Crystal, Symmetry, Functional, Least direct gap by G0W0 from r2SCAN [eV], Excess of the least direct gap over the band gap by G0W0 from r2SCAN [eV]
LiCaAcN₂, P3m1, G₀W₀@r²SCAN, 2.76, 0.00